Calculated properties

r2SCAN+rVV10 gives a free-standing (100) film of 6 cation layers cut from polar orthorhombic (Pca21) HfO2 (polar axis c, 1×2 cell, bare, doped with 1 Zr for Hf per 51 Å² cell, dopants in the middle layers) (remark: not checked against measurements) a solution energy (taking up monoclinic ZrO2 and giving off monoclinic HfO2) of -0.018 eV per Zr and a magnitude of the doping-induced change in the vacuum-level step of 0.03 eV.